YSc2InN4 (I-4m2) was studied in HSE03, where its theoretical smallest valence-to-conduction band gap at the same k-point equals 1.631 eV.
Within rev-vdW-DF2, SnIn (Cmme) (at a pressure of 1.5 GPa) is found to have a mean atomic volume of 27.6 Å3/atom.